Computed values

tetragonal TiMo5Sb2 (space group P-4m2, tetragonal) | HSE06 | electronic DOS in a window of about ±0.2 eV centered on the Fermi energy: 0.414 states/eV per atom
ZrIrAuIn (space group F-43m) | r2SCAN | electronic DOS in a window of about ±0.2 eV centered on the Fermi energy: 0.587 states/eV per atom | ⟨vF⟩: 5.057 10⁵ m/s
epsilon-Ag3Sn (space group Pmmn, orthorhombic), biaxial ε∥ = +2%, (001) plane | PBEsol | electronic DOS in a window of about ±0.2 eV centered on the Fermi energy: 0.241 states/eV per atom | average in-plane stress (tensile positive): 2.246 GPa
Ta3Mo (space group P4/nmm) | HSE12+SOC | electronic DOS in a window of about ±0.2 eV centered on the Fermi energy: 0.797 states/eV per atom
cubic Hf4O (space group Pm-3m, cubic) | TASK | electronic DOS in a window of about ±0.2 eV centered on the Fermi energy: 0.513 states/eV per atom
tetragonal TiW5Si4 (space group P4/mmm, tetragonal) | optB88-vdW | electronic DOS in a window of about ±0.2 eV centered on the Fermi energy: 0.783 states/eV per atom
D022 tantalum trialuminide, [100]–[001] shear strain: +2.25% | rSCAN | electronic DOS in a window of about ±0.2 eV centered on the Fermi energy: 0.149 states/eV per atom | energy difference ΔE with respect to the unstrained lattice: 2.792 meV/atom | σ_shear: 2.549 GPa
tetragonal CaScAs (space group P4/nmm, tetragonal) | HSE06 | electronic DOS in a window of about ±0.2 eV centered on the Fermi energy: 0.192 states/eV per atom | modulus of rigidity (Hill average): 44.65 GPa | VRH Young's modulus: 107.0 GPa | elastic stiffness c11: 109.0 GPa | elastic stiffness c12: 45.96 GPa | elastic stiffness c13: 25.92 GPa
PdSn2 (space group Fm-3m) | HSE06 | electronic DOS in a window of about ±0.2 eV centered on the Fermi energy: 0.312 states/eV per atom | ⟨vF⟩: 11.72 10⁵ m/s | modulus of rigidity (Hill average): 24.05 GPa | VRH Young's modulus: 66.28 GPa | elastic stiffness c11: 124.0 GPa | elastic stiffness c12: 73.96 GPa
Hf3ZrC2N2 (space group P4mm) | HSE12s | electronic DOS in a window of about ±0.2 eV centered on the Fermi energy: 0.162 states/eV per atom
tetragonal Mo2Ir (space group I4/mmm, tetragonal) | LDA | electronic DOS in a window of about ±0.2 eV centered on the Fermi energy: 0.578 states/eV per atom | ⟨vF⟩: 5.487 10⁵ m/s
hexagonal TiMoAl (space group P63/mmc, hexagonal), with the lattice vectors of TiNbAl | WC | electronic DOS in a window of about ±0.2 eV centered on the Fermi energy: 0.617 states/eV per atom
cubic VTaNbIr (space group F-43m, cubic) | HSE06 | electronic DOS in a window of about ±0.2 eV centered on the Fermi energy: 0.182 states/eV per atom
trigonal ordered Na0.5Li0.5BeSb (space group P-3m1, trigonal), with the lattice vectors of NaLiBe2As2 | PBEsol | electronic DOS in a window of about ±0.2 eV centered on the Fermi energy: 0.151 states/eV per atom
tetragonal ScPtLi2 (space group P4/mmm, tetragonal), at 10 GPa | PBEsol+SOC | electronic DOS in a window of about ±0.2 eV centered on the Fermi energy: 0.589 states/eV per atom
LaSc2Cu (space group P4mm), on the lattice of LaY2Cu | HSE06 | electronic DOS in a window of about ±0.2 eV centered on the Fermi energy: 1.355 states/eV per atom | ⟨vF⟩: 1.848 10⁵ m/s
NbRuPd (space group P63/mmc) | vdW-DF-cx | electronic DOS in a window of about ±0.2 eV centered on the Fermi energy: 0.723 states/eV per atom
cubic PtPdSi (space group F-43m, cubic) | r2SCAN | electronic DOS in a window of about ±0.2 eV centered on the Fermi energy: 0.445 states/eV per atom | ⟨vF⟩: 6.709 10⁵ m/s | Drude plasma energy ħω_p averaged over directions: 6.804 eV | orientation-averaged ρλ product: 9.536 10⁻¹⁶ Ω m²
trigonal Ga2AlBSb4 (space group P3m1, trigonal), biaxial ε∥ = -2%, (0001) plane | HSE06 | electronic DOS in a window of about ±0.2 eV centered on the Fermi energy: 0.017 states/eV per atom | energy difference ΔE with respect to the unstrained lattice: 9.306 meV/atom | average in-plane stress (tensile positive): -2.940 GPa
tetragonal In3NSb2 (space group I-4m2, tetragonal) | vdW-DF-cx | electronic DOS in a window of about ±0.2 eV centered on the Fermi energy: 0.291 states/eV per atom
hexagonal ScPtAl (space group P-62m, hexagonal) | BEEF-vdW | electronic DOS in a window of about ±0.2 eV centered on the Fermi energy: 0.719 states/eV per atom
tetragonal Ti4PtAg (space group P4/mmm, tetragonal) | r²SCAN+SOC | electronic DOS in a window of about ±0.2 eV centered on the Fermi energy: 0.533 states/eV per atom
tetragonal Sc2CoIn (space group P4/mmm, tetragonal), biaxial ε∥ = -1.5%, (100) plane | HSE06 | electronic DOS in a window of about ±0.2 eV centered on the Fermi energy: 0.354 states/eV per atom | spin polarization near the Fermi level: -0.15 % | highest spin magnetic moment among all atomic sites: 1.820 Bohr magnetons | energy difference ΔE with respect to the unstrained lattice: 3.026 meV/atom | average in-plane stress (tensile positive): -1.865 GPa
Sc2Ag3 (space group I4/mmm), at 10 GPa | PBEsol | electronic DOS in a window of about ±0.2 eV centered on the Fermi energy: 0.640 states/eV per atom